Formula  Case  Theory  Remark  Result
thermal ALD growth of Rh on the Rh(100) surface by alternating pulses of (η5-C5H5)Rh(C2H4)2 and O₂  doses: 10 Pa for 2 s then 100 Pa for 10 s, with 5 s purges  a mean-field microkinetic model on r²SCAN+rVV10//rev-vdW-DF2 (worse than guessing on published processes)  this model missed its lab check; the precursor already loosens a ligand as it lands; the model has no sink for the precursor's carbon, so any that stays limits growth; saturation is unsure, as dense layers rebuild the surface  ALD window start temperature (temperature scan 50 to 400 °C) 150 °C
Ir(CH₂CHCH₂)₃/N₂H₄ thermal ALD process for Ir on Ir(100)  doses: 10 Pa for 2 s then 100 Pa for 10 s, with 5 s purges  a mean-field microkinetic model on optB88-vdW//rev-vdW-DF2 (worse than guessing on published processes)  this model missed its lab check; the model has no sink for the precursor's carbon, so any that stays limits growth; saturation is unsure, as dense layers rebuild the surface  ALD window start temperature (temperature scan 50 to 400 °C) 325 °C
thermal ALD of ruthenium on the (101̄1) face of ruthenium by successive exposures to [Ru(η⁴-C(CH2)3)(CO)₃], O₂ and H₂  doses: 10 Pa for 2 s then 100 Pa for 10 s then 100 Pa for 10 s, with 5 s purges, tmm: trimethylenemethane  a mean-field microkinetic model on optB88-vdW//rev-vdW-DF2 (worse than guessing on published processes)  this model missed its lab check; the model has no sink for the precursor's carbon, so any that stays limits growth; saturation is unsure, as dense layers rebuild the surface  ALD window start temperature (temperature scan 50 to 400 °C) 75 °C
NiSi thermal ALD with alternating NiCl₂ and Si₃H₈ pulses, NiCl₂ first, on NiSi(111) with mixed Ni–Si termination  doses: 10 Pa for 2 s then 100 Pa for 10 s, with 5 s purges  a mean-field microkinetic model on RPBE//rev-vdW-DF2 (worse than guessing on published processes)  this model missed its lab check; growth may be false or begin too cold, as the functionals may put it too far downhill; growth from the precursor alone may be false; some by-products' volatility is assumed; a dose's limit may be the assumed depth at some temperatures; near this end, the deposit may be partly another silicide or the metal  ALD window start temperature (temperature scan 50 to 400 °C) 375 °C
thermal ALD of cobalt on Co(0001) with Co(CH₂CHCH₂)(CO)₃ as the precursor, followed by O₂ and then NH₃  doses: 10 Pa for 2 s then 100 Pa for 10 s then 100 Pa for 10 s, with 5 s purges  a mean-field microkinetic model on r²SCAN+rVV10//rev-vdW-DF2 (worse than guessing on published processes)  this model missed its lab check; the model has no sink for the precursor's carbon, so any that stays limits growth; saturation is unsure, as dense layers rebuild the surface  ALD window start temperature (temperature scan 50 to 400 °C) 100 °C
thermal (non-plasma) ALD of Cu on Cu(111): Cu(P(CH₃)₃)(acac) followed by O₃  doses: 10 Pa for 2 s then 100 Pa for 10 s, with 5 s purges, acac: acetylacetonate  a mean-field microkinetic model on r²SCAN+rVV10//rev-vdW-DF2 (worse than guessing on published processes)  this model missed its lab check; the growth of metal is probably false, as such processes give oxides; the model has no sink for the precursor's carbon, so any that stays limits growth; saturation is unsure, as dense layers rebuild the surface; near this end, growth that counts as self-limited may still rise with the dose  ALD window start temperature (temperature scan 50 to 400 °C) 200 °C
thermal ALD of Mo on Mo(111) from MoCp(CO)2(NO), then H2O  doses: 10 Pa for 2 s then 100 Pa for 10 s, with 5 s purges  a mean-field microkinetic model on RPBE//rev-vdW-DF2 (worse than guessing on published processes)  this model missed its lab check; the precursor already loosens a ligand as it lands; the model has no sink for the precursor's carbon, so any that stays limits growth; saturation is unsure, as dense layers rebuild the surface  ALD window start temperature (temperature scan 50 to 400 °C) 250 °C
thermal ALD of tungsten on W(110) with WBr₅ as the precursor, followed by HI and then H₂  doses: 10 Pa for 2 s then 100 Pa for 10 s then 100 Pa for 10 s, with 5 s purges  a mean-field microkinetic model on rev-vdW-DF2 (worse than guessing on published processes)  this model missed its lab check; depends on steps whose barriers are unknown; by-products leave only because the model's crowding weakens their binding; the window has gaps  ALD window start temperature (temperature scan 50 to 400 °C) 75 °C; atomic layer deposition window, upper temperature (scanned 50–400 °C) 400 °C